DFT results

rearranged form of amorphous HfO2 with F, recoil ejection of HfF from the surface, kick along the outward normal to the group HfF as a whole with ligands that it shared with its neighbours, which has 4 Hf-O, 2 Hf-F and 1 F-Hf bonds to the surface and whose Hf lies 3.49 Å below the highest atom, 1.19 nm² cell at 0 K, one trajectory after a recoil of 26.12 eV, the departing fragment being the kicked atoms with any ligands that hung on them, less any that have broken away / r2SCAN molecular dynamics (remark: a learned potential made the glass) / retarding force on the leaving fragment at 231.98 fs: 2.83 eV/Å / retarding force on the leaving fragment at 260.64 fs: -0.12 eV/Å / retarding force on the leaving fragment at 292.29 fs: 1.41 eV/Å
β-Si3N4(0001) with 6.0 F and 6.0 NH per nm², recoil ejection of SiF from the surface, kick along the outward normal to the group SiF as a whole, which has 3 Si-N bonds to the surface and whose Si lies 1.28 Å below the highest atom, 1.50 nm² cell at 0 K, one trajectory after a recoil of 21.86 eV, the departing fragment being the kicked atoms with any ligands that hung on them, less any that have broken away / r2SCAN molecular dynamics / retarding force on the leaving fragment at 5.73 fs: 7.75 eV/Å / retarding force on the leaving fragment at 11.63 fs: 9.38 eV/Å / retarding force on the leaving fragment at 19.05 fs: 7.57 eV/Å / retarding force on the leaving fragment at 27.44 fs: 6.20 eV/Å / retarding force on the leaving fragment at 37.19 fs: 5.05 eV/Å / retarding force on the leaving fragment at 52.19 fs: 3.86 eV/Å
α-quartz SiO2(0001) (9.7 geminal Si–OH per nm²) modified with HF at 0.7 nm⁻², recoil ejection of SiF(OH) from the surface, kick along the outward normal to the group SiF(OH) as a whole, which has 2 Si-O bonds to the surface and whose Si lies 3.17 Å below the highest atom, 1.44 nm² cell at 0 K, one trajectory after a recoil of 18.82 eV, the departing fragment being the kicked atoms with any ligands that hung on them, less any that have broken away / r2SCAN molecular dynamics (remark: may be off, as the trajectory didn't conserve energy well) / retarding force on the leaving fragment at 138.2 fs: -1.15 eV/Å / retarding force on the leaving fragment at 175.55 fs: 0.91 eV/Å / retarding force on the leaving fragment at 218.84 fs: -3.32 eV/Å / retarding force on the leaving fragment at 251.13 fs: -0.72 eV/Å / retarding force on the leaving fragment at 281.71 fs: 2.07 eV/Å
initially adsorbate-free W(110) slab with H added at an areal density of 21.2 nm⁻², recoil ejection of WH from the surface, kick along the outward normal to the group WH as a whole with ligands that it shared with its neighbours, which has 10 W-W, 3 W-H and 1 H-W bonds to the surface and whose W lies 1.21 Å below the highest atom, 0.85 nm² cell at 0 K, one trajectory after a recoil of 10.95 eV, the departing fragment being the kicked atoms with any ligands that hung on them, less any that have broken away / r2SCAN molecular dynamics / retarding force on the leaving fragment at 16.19 fs: 3.50 eV/Å / retarding force on the leaving fragment at 33.79 fs: 3.70 eV/Å / retarding force on the leaving fragment at 51.39 fs: 3.01 eV/Å / retarding force on the leaving fragment at 73.39 fs: 3.35 eV/Å / retarding force on the leaving fragment at 97.59 fs: 3.47 eV/Å / retarding force on the leaving fragment at 134.99 fs: 3.18 eV/Å
reconstructed OH-terminated amorphous Al2O3 after substitution of OH by F at an areal density of 5.4 nm⁻², recoil ejection of AlF from the surface, kick along the outward normal to the group AlF as a whole with ligands that it shared with its neighbours, which has 3 Al-O and 1 F-Al bonds to the surface and whose Al lies 2.24 Å below the highest atom, 1.11 nm² cell at 0 K, one trajectory after a recoil of 21.57 eV, the departing fragment being the kicked atoms with any ligands that hung on them, less any that have broken away / r2SCAN molecular dynamics (remark: a learned potential made the glass) / retarding force on the leaving fragment at 5.72 fs: 3.94 eV/Å / retarding force on the leaving fragment at 11.66 fs: 4.06 eV/Å / retarding force on the leaving fragment at 16.81 fs: 5.12 eV/Å / retarding force on the leaving fragment at 24.27 fs: 6.22 eV/Å / retarding force on the leaving fragment at 30.82 fs: 6.78 eV/Å / retarding force on the leaving fragment at 39.83 fs: 7.22 eV/Å